Computed values

one N atom replacing one O atom in a-InGaZnO4 cooled at a rate of 270 K ps⁻¹, on O site, pre-defect bond distances to Ga/In/In = 1.82/2.13/2.18 Å, EC − EF = 0, w.r.t. ½N2 and ½O2 by DD-PBE0 (remark: a learned potential made the glass; not checked against measurements, and a related check on crystals missed; one site in one model) -> formation energy (charge +1) 5.93 eV, formation energy (charge -1) 3.70 eV